compound & theory & remark & hopping diffusion barrier in the easiest direction [eV] \\
\hline
a single Cu adatom on one layer of pseudomorphic Zn on Cu(111) & PBEsol & not checked against measurements; the added element's arrangement is assumed & 0.019 \\
single Ru adatom on a 1.5% biaxially compressed Ru(0001) surface & RPBE & not checked against measurements; functionals disagree on its spin & 0.454 \\